formula & space group & theory & remark & ΔE_mix vs. R3 Ba₃Y₄O₉ and R3 Ba₃La₄O₉ [meV/atom] \\
\hline
Y₃LaBa₃O₉ & R3 & DFT-HSE06 & doubtful: it includes the strain energy of another functional's geometry & 3.547 \\